| crystal | space group | functional | abs. cross section per particle volume (small sphere in water, 400–700 nm) [μm²/μm³] | abs. cross section per particle volume (small sphere in water, 700–1350 nm) [μm²/μm³] |
|---|---|---|---|---|
| NiRuGaAl | F$\bar{4}$3m, No. 216 | r2SCAN | 17 | 7.1 |
| Chevrel-type CdMo$_{6}$Se$_{8}$ | - | r2SCAN | 8.3 | 2.9 |
| YSc$_{2}$Ag | P4mm, No. 99 | r2SCAN | 25 | 6.6 |
| Pt15Zn4Sb | P4/mmm | r2SCAN | 12 | 3.8 |
| Mg2Au4ZnAl | R-3m | r2SCAN | 8.1 | 3.0 |
| YMg$_{7}$ | Fm$\bar{3}$m, No. 225 | r2SCAN | 17 | 3.5 |
| Ba$_{2}$AuGaP | P2$_{1}$/m, No. 11 | r2SCAN+rVV10 | 15 | 8.6 |
| BaNi$_{2}$P$_{4}$ | Fddd, No. 70 | r2SCAN | 14 | 7.3 |
| AuGaBi$_{3}$ | Ima2, No. 46 | r2SCAN+rVV10 | 11 | 2.1 |
| Y$_{2}$FeAlC | P4/mmm, No. 123 | r2SCAN | 14 | 6.6 |
| Y3Pd2Cu | P21/m | r2SCAN | 24 | 6.4 |
| Ti$_{3}$Ir$_{2}$Ga | P4/mmm, No. 123 | r2SCAN | 8.6 | 4.1 |
| RuBiAsO | P4/nmm, No. 129 | r2SCAN | 14 | 3.7 |
| HfNbCAs | P$\bar{3}$m1, No. 164 | r2SCAN | 14 | 5.0 |
| HfPd$_{8}$Al$_{2}$ | Immm, No. 71 | r2SCAN | 14 | 5.4 |
| Zr$_{4}$NiCu | I422, No. 97 | r2SCAN | 16 | 3.6 |
| BaAg$_{2}$ | P6/mmm, No. 191 | r2SCAN | 35 | 7.7 |
| SrCoRuAs2 | I-4m2 | r2SCAN | 19 | 6.7 |
| LaCuZn | P$\bar{6}$2m, No. 189 | r2SCAN | 21 | 5.1 |
| Pd$_{3}$Pt$_{4}$In | C2/m, No. 12 | r2SCAN | 16 | 3.1 |
| Ca$_{2}$Rh$_{2}$Sb | C2/c, No. 15 | r2SCAN | 19 | 4.8 |
| Y6C2PTe3 | C2/m | r2SCAN | 10 | 1.9 |
| RhPd$_{2}$In$_{4}$ | I4/mmm, No. 139 | r2SCAN | 22 | 8.1 |
| LaScMg₄ | F4̄3m | r2SCAN | 20 | 5.9 |